Cu4PtU (space group F-43m) / MACE-MPA-0 (machine-learned potential) / shear modulus (Hill average): 58.18 GPa / Young's modulus (Hill average): 153.0 GPa / elastic constant C11: 211.8 GPa / elastic constant C12: 101.2 GPa / elastic constant C44: 60.21 GPa / Poisson's ratio (Hill average): 0.315
Pb4HgSe5 (space group I4/mmm) / PET-MAD-S 1.6 (machine-learned potential) / shear modulus (Hill average): 20.84 GPa / Young's modulus (Hill average): 54.52 GPa / elastic constant C11: 68.54 GPa / elastic constant C12: 37.58 GPa / elastic constant C13: 30.42 GPa / elastic constant C33: 94.31 GPa
AgBr2Cs (space group P4/nmm) / PET-OMAD-S (machine-learned potential) / shear modulus (Hill average): 4.38 GPa / Young's modulus (Hill average): 12.18 GPa / elastic constant C11: 24.39 GPa / elastic constant C12: 23.55 GPa / elastic constant C13: 9.44 GPa / elastic constant C33: 33.45 GPa
InSr2Te4Y (space group P2/m) / r²SCAN / shear modulus (Hill average): 21.90 GPa / Young's modulus (Hill average): 54.63 GPa / Poisson's ratio (Hill average): 0.247 / longitudinal speed of sound in a polycrystal: 3.540 km/s / transverse speed of sound in a polycrystal: 2.052 km/s / elastic Debye temperature: 206.3 K
Au3La2O6Y (space group C2/m) / SevenNet-l3i5 (machine-learned potential) / shear modulus (Hill average): 19.84 GPa / Young's modulus (Hill average): 55.90 GPa / Poisson's ratio (Hill average): 0.409 / longitudinal speed of sound in a polycrystal: 4.075 km/s / transverse speed of sound in a polycrystal: 1.602 km/s / elastic Debye temperature: 203.1 K
AsGa (space group P63/mmc), lattice parameters set to AlAs values / MACE-MPA-0 (machine-learned potential) / shear modulus (Hill average): 28.68 GPa / Young's modulus (Hill average): 78.53 GPa / elastic constant C11: 121.7 GPa / elastic constant C12: 83.35 GPa / elastic constant C13: 82.41 GPa / elastic constant C33: 170.4 GPa; vs expt.: unstrained AsGa (F-43m): shear modulus 46.6 GPa, Young's modulus 116 GPa
Au6ScZn (space group C2/m), C2/m ordered phase / MACE-MPA-0 (machine-learned potential) / shear modulus (Hill average): 17.60 GPa / Young's modulus (Hill average): 50.26 GPa / highest zone-centre vibration of the computed cell: 183.3 cm⁻¹ / energy relative to the P4/mmm order: 6.018 meV/atom / Poisson's ratio (Hill average): 0.428 / longitudinal speed of sound in a polycrystal: 3.039 km/s
Ca2IrPdZn (space group Imm2) / PET-OMat-S (machine-learned potential) / shear modulus (Hill average): 31.85 GPa / Young's modulus (Hill average): 83.60 GPa / Poisson's ratio (Hill average): 0.312 / longitudinal speed of sound in a polycrystal: 4.085 km/s / transverse speed of sound in a polycrystal: 2.134 km/s / elastic Debye temperature: 257.3 K
CuIrNi6 (space group P4/mmm) / SevenNet-0 (machine-learned potential) / shear modulus (Hill average): 70.86 GPa / Young's modulus (Hill average): 192.9 GPa / elastic constant C11: 290.4 GPa / elastic constant C12: 200.7 GPa / elastic constant C13: 207.5 GPa / elastic constant C33: 269.7 GPa
F3IPdTl2 (space group Amm2) / SevenNet-l3i5 (machine-learned potential) / shear modulus (Hill average): 5.44 GPa / Young's modulus (Hill average): 14.60 GPa / Poisson's ratio (Hill average): 0.343 / longitudinal speed of sound in a polycrystal: 1.799 km/s / transverse speed of sound in a polycrystal: 0.879 km/s / elastic Debye temperature: 102.5 K
ZnTiN2 (space group I-42d) / MACE-MPA-0 (machine-learned potential) / shear modulus (Hill average): 55.53 GPa / Young's modulus (Hill average): 148.3 GPa / elastic constant C11: 177.2 GPa / elastic constant C12: 125.4 GPa / elastic constant C13: 134.7 GPa / elastic constant C33: 219.7 GPa
Au2CoNi2 (space group I4mm) / EAM (force field) / shear modulus (Hill average): 36.23 GPa / Young's modulus (Hill average): 100.5 GPa / elastic constant C11: 200.9 GPa / elastic constant C12: 114.0 GPa / elastic constant C13: 141.2 GPa / elastic constant C33: 146.8 GPa
AlBr6Sb (space group C2/m) / PET-OMat-S+D3(BJ) (machine-learned potential) / shear modulus (Hill average): 3.93 GPa / Young's modulus (Hill average): 10.06 GPa / Poisson's ratio (Hill average): 0.280
At3Bi (space group R-3) / PET-MAD-S 1.6+D3(BJ) (machine-learned potential) / shear modulus (Hill average): 6.03 GPa / Young's modulus (Hill average): 15.69 GPa / elastic constant C11: 25.27 GPa / elastic constant C12: 8.89 GPa / elastic constant C13: 9.30 GPa / elastic constant C33: 15.90 GPa
GeHfMnRh (space group F-43m) / GGA-PBEsol / shear modulus (Hill average): 86.73 GPa / Young's modulus (Hill average): 228.9 GPa / elastic constant C11: 343.2 GPa / elastic constant C12: 145.4 GPa / elastic constant C44: 79.45 GPa
Pt2TaV (space group P4/mmm) / PET-OMat-S (machine-learned potential) / shear modulus (Hill average): 123.3 GPa / Young's modulus (Hill average): 313.5 GPa / elastic constant C11: 481.9 GPa / elastic constant C12: 62.48 GPa / elastic constant C13: 141.8 GPa / elastic constant C33: 400.5 GPa
RhNi3Ag4 (space group R3m) / PET-OMat-S (machine-learned potential) / shear modulus (Hill average): 47.18 GPa / Young's modulus (Hill average): 126.8 GPa / elastic constant C11: 223.9 GPa / elastic constant C12: 109.3 GPa / elastic constant C13: 84.24 GPa / elastic constant C33: 215.2 GPa
Ag2STe (space group Cmc21) / MACE-MPA-0 (machine-learned potential) / shear modulus (Hill average): 6.91 GPa / Young's modulus (Hill average): 19.26 GPa / Poisson's ratio (Hill average): 0.394 / longitudinal speed of sound in a polycrystal: 2.561 km/s / transverse speed of sound in a polycrystal: 1.070 km/s / elastic Debye temperature: 121.9 K
Cu3Pt4 (space group I4/mmm) / PET-MAD-S 1.6 (machine-learned potential) / shear modulus (Hill average): 74.59 GPa / Young's modulus (Hill average): 198.9 GPa / elastic constant C11: 321.1 GPa / elastic constant C12: 126.5 GPa / elastic constant C13: 163.9 GPa / elastic constant C33: 243.7 GPa
Al2In3P4Sb (space group R3m) / SevenNet-l3i5 (machine-learned potential) / shear modulus (Hill average): 34.16 GPa / Young's modulus (Hill average): 86.69 GPa / elastic constant C11: 111.3 GPa / elastic constant C12: 39.72 GPa / elastic constant C13: 36.13 GPa / elastic constant C33: 116.0 GPa
Cu9GeHg2 (space group P4/mmm) / MACE-MPA-0 (machine-learned potential) / shear modulus (Hill average): 36.63 GPa / Young's modulus (Hill average): 99.27 GPa / elastic constant C11: 145.6 GPa / elastic constant C12: 99.88 GPa / elastic constant C13: 99.18 GPa / elastic constant C33: 140.1 GPa
Au2Pd6W (space group C2/m) / MACE-MPA-0 (machine-learned potential) / shear modulus (Hill average): 62.78 GPa / Young's modulus (Hill average): 168.5 GPa / Poisson's ratio (Hill average): 0.342 / longitudinal speed of sound in a polycrystal: 4.297 km/s / transverse speed of sound in a polycrystal: 2.105 km/s / elastic Debye temperature: 280.3 K
Pb3Se2Sn2Te3 (space group C2/m) / GGA-PBEsol / shear modulus (Hill average): 29.03 GPa / Young's modulus (Hill average): 72.65 GPa / Poisson's ratio (Hill average): 0.251 / longitudinal speed of sound in a polycrystal: 3.381 km/s / transverse speed of sound in a polycrystal: 1.948 km/s / elastic Debye temperature: 206.4 K
CoNiTaTi (space group F-43m) / PET-OMat-S (machine-learned potential) / shear modulus (Hill average): 16.07 GPa / Young's modulus (Hill average): 46.78 GPa / elastic constant C11: 191.3 GPa / elastic constant C12: 167.9 GPa / elastic constant C44: 19.90 GPa / Poisson's ratio (Hill average): 0.456